compound & system & theory & remark & breaking Si-H bond distance at the TS [Å] & magnitude of the imaginary vibrational wavenumber at the saddle point, slab kept rigid [1/cm] & net atomic Bader charges summed over the adsorbate in the transition state [e] & ΔZPE‡ (forward) [eV] \\
\hline
SiHCl₃* → SiCl₃* + H* step on Si-terminated Mo₃Si(110) at a CO precoverage of 3.0 nm⁻² & slab cell with a surface area of 1.35 nm² & rev-vdW-DF2 & - & 1.58 & 69 & -0.11 & -0.02 \\
dissociation of adsorbed SiH₃N(CH₃)₂ into adsorbed SiH₂N(CH₃)₂ and H on N(CH₃)₂-precovered Co/Si-terminated CoSi(100) (3.4 N(CH₃)₂/nm²) & slab cell with a surface area of 1.17 nm² & rev-vdW-DF2 & the layer rearranges into a higher form than its reference, and a lower one may exist & 2.20 & 375 & -0.25 & -0.05 \\
conversion of surface-bound SiH₄ to surface-bound SiH₃ and one H adatom on Mo(321) with acac preadsorbed at an areal density of 1.8 nm⁻² & 1.67 nm² cell, acac: acetylacetonate & rev-vdW-DF2 & the layer has a lower arrangement that the search missed & 1.97 & 130 & -0.88 & -0.03 \\
elementary step cyclo[CH(SiH₃)CHCHCHCH]* → cyclo[CH(SiH₂)CHCHCHCH]* + H* on ZrSi₂(021) with Si termination (lattice setting c < a < b) & - & rev-vdW-DF2 & the barrier may be too low, as DFT didn't follow the whole path & 1.90 & 175 & -1.74 & -0.08 \\